Computed values

With r²SCAN+rVV10, we obtain for monolayer WSi2N4 on Cd(10-10) a change in E_vac after adding the 2D layer of -0.367 eV.

With r²SCAN+rVV10, we obtain for ML ZrNCl/Zn(10-10) a change in E_vac after adding the 2D layer of 0.419 eV.

Calculations on ML ZrS2/Zn(10-10) with r²SCAN+rVV10 yield a change in E_vac after adding the 2D layer of 0.861 eV.

Calculations on ML MoSi2N4/Cd(10-10) with r²SCAN+rVV10 yield a change in E_vac after adding the 2D layer of -0.351 eV.